DFT results

When COH(a) → CO(a) + H(a) on the Mo(110) facet is calculated with harmonic transition-state theory on r2SCAN+rVV10//rev-vdW-DF2 (remark: the same calculation in rev-vdW-DF2 missed its lab check on barriers), the log10 of the rate constant of the forward reaction in s⁻¹ at 200 °C is 4.7, the log10 of the rate constant of the forward reaction in s⁻¹ at 300 °C is 6.2, the log10 of the rate constant of the forward reaction in s⁻¹ at 400 °C is 7.2 and the lg(k_rev/s⁻¹) at 300 °C, site-normalised, unit coverages is -2.9.
We ran harmonic transition-state theory on r2SCAN+rVV10//rev-vdW-DF2 on the reaction Ru(C2H5)Cp(CO)2* → Ru(CH3CH)Cp(CO)2* + H* on Ru(10-15) (remark: the same calculation in rev-vdW-DF2 missed its lab check on barriers) and found that its log10 of the rate constant of the forward reaction in s⁻¹ at 200 °C is 6.1, its log10 of the rate constant of the forward reaction in s⁻¹ at 300 °C is 7.3, its log10 of the rate constant of the forward reaction in s⁻¹ at 400 °C is 8.2, its lg(k_rev/s⁻¹) at 300 °C, site-normalised, unit coverages is -1.2 and its log10 of the reaction probability per incident gas molecule at 300 °C is 0.0.